At the r2SCAN-D4/SMD//B3LYP-D4 level, the aqueous cleavage of the In-P bond of In(OH)2(H2O)-PH2 (a cluster model of InP) by HF (1 further explicit water, etchant at 1 mol/L, a path on which the metal first binds the new group) (remark: this method missed its lab check; includes the metal's uptake of water; the metal may hold too few waters) shows a product-complex free energy at 25 °C, referenced to the free reactants of 6.4 kJ/mol. At the rev-vdW-DF2 level, N2H4* decomposition to NH2NH* and H* on the (211) face of iridium carrying 1.6 acetylacetonate groups per square nanometer (1.82 nm² cell, acac: acetylacetonate) (remark: not checked against measurements; the layer rearranges into a higher form than its reference, and a lower one may exist; the layer has a lower arrangement that the search missed; the search may have missed a lower arrangement of the layer) shows a reaction energy with each species adsorbed separately of -0.30 eV. At the r2SCAN-D4//ωB97X-D3(BJ) level, the homogeneous gas-phase protolytic reaction between SiF4 and CH3SH producing SiF3SCH3 and HF (remark: the same calculation in ωB97M-V missed its lab check on activation energies) shows an activation enthalpy ΔH‡ at 298 K for the singlet pathway from isolated reactants of 132.3 kJ/mol. At the transition-state theory with Eckart tunneling on PW6B95-D3(BJ)//ωB97X-D3(BJ) level, the gas-phase protolysis Rh(EtCp)(chd) + HCOOH → Rh(HCOO)(chd) + EtCpH (EtCpH: 1-ethylcyclopentadiene, chd: 1,3-cyclohexadiene) (remark: the same calculation in ωB97M-V missed its lab check on rates) shows a decadic logarithm of the reaction rate constant in cm³ per molecule per second at 100 °C in the high-pressure limit of -31.5, a decadic logarithm of the reaction rate constant in cm³ per molecule per second at 200 °C in the high-pressure limit of -28.1, a decadic logarithm of the reaction rate constant in cm³ per molecule per second at 300 °C in the high-pressure limit of -25.8 and a decadic logarithm of the reaction rate constant in cm³ per molecule per second at 400 °C in the high-pressure limit of -24.1. According to PBEsol ΔSCF on r2SCAN+rVV10 geometries, a C atom (bonded to 2 H and 2 C; C-C 1.51 to 1.52 Å) of intact adsorbed BuSH on pristine tungsten (110) substrate (coverage 0.88 per nm²) (remark: its lab check passed, but had no case like this; at best metastable, as a reacted form is lower) has a C 1s core-level binding energy (CLBE, Fermi-level reference, aligned to one measured peak) of 284.90 eV. According to HISS, a regular C-C bond with added F near the interface of SiO2 on the polar faces of 4H-SiC (model 4) (1.1 Å into the 4H-SiC from interface 1, the Si face, (0001), of 4H-SiC against SiO2) (remark: one site in one model; a metastable level in HSE06; the passivant doesn't stay bonded at the defect; the defect moves or rebonds away from this site; the same calculation in HSE06 missed its lab check) has an E(+1/0) − EV in terms of the 4H-SiC valence band edge of 1.80 eV. According to CCSD(T)//ωB97X-D3(BJ), the homogeneous gas-phase abstraction Al(CH3CH(CH3)O)(CH3)2 + Br ⟶ Al(CH3C(CH3)O)(CH3)2 + HBr has a H(products) − H(reactants) at 298 K of 25.2 kJ/mol. At the r2SCAN level, substitutional Ag on the Al site at the Σ5 (310)[001] symmetric tilt grain boundary in L1₂-ordered Al3Sc (substituting for Al 0.9 Å from the boundary plane, one solute atom per 1.06 nm²) (remark: not checked against measurements) shows an energy of the segregated solute minus that of the solute on a substitutional site in bulk Al3Sc of -0.55 eV. According to HSE06, K_i in α-AlF3 (space group R-3c) (with the pure elements as reservoirs) (remark: a lower state may be missing; not checked against measurements) has a formation energy (EF = Eg/2) of -0.56 eV, an energetically most favorable charge state, Fermi level halfway between VBM and CBM of 1 e and an energy of formation for net charge +1 with the electron chemical potential at the VBM of -5.83 eV. At the PBEsol level, Ti at the coincidence interface of Ir(111) with Ta-terminated WC-type TaN(0001) (one solute atom per 1.02 nm², matched at 16:13 surface cells, rotated by 13.9°, TaN strained by 2.7% and 2.7%) (remark: the same calculation in r2SCAN missed its lab check; an idealized interface, with no sites tried inside the TaN; the conductor would break within itself first) shows a free-surface minus interface segregation energy per solute atom (Rice-Wang, negative = embrittling), with the solute on the Ir fracture surface of -0.34 eV. At the one-shot HSE06 on r2SCAN+rVV10 orbitals and geometries level, an isolated slab with 6 metal-atom layers built from bulk P42/nmc HfO2 in the (101) orientation (indexed on a 3.6 × 3.6 × 5.2 Å cell, with 2 H2O taken up on each face, doped with 2 La for Hf and 1 O vacancy per 45 Å² cell, dopants in the outermost cation layer at the face with the lower vacuum level before doping) (remark: the same calculation in r2SCAN+rVV10 missed its lab check; includes the doped film's leaving its phase; includes a lasting rearrangement of the host; the doped film is only metastable with the dopants in the middle) shows an energy change on moving La from the middle of the film to the given site (negative if favorable) of -0.582 eV per La. At the HSE06 ΔSCF on r2SCAN geometries level, an O atom (neighbours Ga at 1.86 Å (which has 5 O), Zn at 2.05 Å (4 O), In at 2.14 Å (5 O), In at 2.30 Å (6 O); 2.92 Å from the defect) at an O vacancy holding two H (charge 0; as two H on metals; the missing O was bonded to 2 In and 2 Ga; nearest metals Ga at 1.6 Å, Ga at 1.9 Å, In at 2.9 Å, In at 3.4 Å and In at 3.5 Å) in amorphous indium gallium zinc oxide with an atomic ratio of In:Ga:Zn = 3:2:1 (remark: not checked against measurements; a learned potential made the glass; includes a lasting rearrangement of the glass) shows an EB(O 1s) − ⟨EB(O 1s, defect-free film)⟩ of 1.03 eV.